Computed values

Q: What does LDA give for α-PbO<sub>2</sub>-type TiO<sub>2</sub> with 1 Pb substituted for Ti and 1 O vacancy per 8 formula units (most stable of the configurations tested, unstressed) (remark: the same calculation in r2SCAN+rVV10 missed its lab check; the rutile cell is partly reconstructed; the α-PbO2-type cell is partly reconstructed; these methods wrongly put other TiO2 phases below rutile; the α-PbO2-type cell's phonons weren't tested)?
A: The E − E<sub>rutile</sub> is -62.1 meV per formula unit.

Task: estimate the HSE06 on r2SCAN geometries result for a Ga atom (bonded to 3 O and 2 H; to 4 O without the defect; 1.69 Å from the defect) at an O vacancy holding two H (charge 0; as two H on metals; the missing O was bonded to 2 Ga and 1 Zn; nearest metals Ga at 1.7 Å, Ga at 1.9 Å, Zn at 2.0 Å, Zn at 3.8 Å and In at 3.9 Å) in amorphous InGaZnO4 (remark: such values missed their lab check; a learned potential made the glass).
Answer: nuclear quadrupole coupling constant C_Q of ⁷¹Ga 21.2 MHz